DFT results

Calculations on Zr$_{2}$GeC in R3m, #160 with r2SCAN-L yield a formation energy of -0.84 eV/atom.

Calculations on RbCsPtF$_{6}$ in P312, #149 with r²SCAN yield a formation energy of -2.29 eV/atom.

Calculations on RbLiZnS$_{2}$ in C2/c, #15 with PET-OMat-S+D3(BJ) (machine-learned potential) yield a formation energy of -1.20 eV/atom.

Calculations on MoV in Pm-3m with vdW-DF2 yield a formation energy of -0.12 eV/atom.